{"compound": "Sn6Se5S", "space_group": "C2/m", "method": "r²SCAN+rVV10", "reflectance at 450 nm [%]": 68, "reflectance at 550 nm [%]": 62, "reflectance at 633 nm [%]": 60, "reflectance at 650 nm [%]": 60}
{"compound": "Zr3(AsO4)4(O2)2", "space_group": "P-1", "method": "r2SCAN", "O 2p orbital occupancy per atom": 4.7, "occupied O 2p band center relative to the valence band maximum [eV]": -2.48}
{"compound": "CaZr2S4", "space_group": "Cmcm", "method": "r2SCAN", "calculated E_gap [eV]": 0.00}
{"compound": "LuAu3", "space_group": "Pmmn", "method": "r2SCAN", "ħω_p (intraband, unscreened) [eV]": 5.42, "lowest principal unscreened plasma frequency [eV]": 4.81, "first (lowest) plasmon energy [eV]": 12.73, "Q_LSP (−ε′/ε″) at 633 nm": 0.57, "solar absorptance of an opaque sample [%]": 35, "daylight transmittance of a 10 nm film [%]": 33}
{"compound": "Ca2Cu2US5", "space_group": "C2/m", "method": "r2SCAN", "modulus of the U atomic spin moment with SO coupling [Bohr magnetons]": 1.80, "net μ_spin (SOC) [μB per formula unit]": 1.90}
{"compound": "Rb3Sc3US8", "space_group": "R-3m", "method": "r²SCAN+rVV10", "electric field gradient V_zz at Rb [×10²¹ V/m²]": -7.35, "EFG asymmetry parameter η at the Rb site": 0.61, "absolute value of the nuclear quadrupole coupling constant of rubidium [MHz]": 23.7, "Rb NQR frequency ν_NQR (highest line) [MHz]": 12.6, "electric field gradient V_zz at Sc [×10²¹ V/m²]": 0.62, "EFG asymmetry parameter η at the Sc site": 0.61}
{"compound": "Cu2O", "space_group": "Imma", "method": "r2SCAN", "N(E_F) [per eV per atom]": 0.005}
{"compound": "ZnInBrCl2", "space_group": "P21/m", "method": "r²SCAN with spin–orbit coupling", "valence-band spin-splitting energy [meV]": 0.00, "linear-in-k valence-band spin-splitting parameter [eV Å]": 0.00, "conduction band spin-splitting energy [meV]": 0.00, "conduction-band spin-splitting coefficient α [eV Å]": 0.00}